Simulation summary

PBEsol on HSE06 geometries predicts that the Mn-F pair (Mn_Ga–F_i) in alpha-gallium(III) nitride (charge +2, spin 1/2, about Cs symmetry, nucleus: Ga with 4 N at 1.93 to 2.00 Å, 3.21 Å from the atom with the most spin, mean of 2 alike) (remark: may be spin-contaminated) has an e²qQ/h for ⁶⁹Ga of 19.2 MHz and a net unpaired spin inside the atomic Voronoi polyhedron of 0.003 electrons.